DFT results

| compound | system | theory | remark | solute segregation energy, referenced to a substitutional site in bulk TiSi2 (negative values favour segregation) [eV] |
|---|---|---|---|---|
| substitutional Co on Ti sites at the (011) twin boundary of C54-TiSi2 | substituting on the most compressed Ti site, one solute atom per 1.13 nm², with a the shortest axis and c the longest | r2SCAN | not checked against measurements | 0.03 |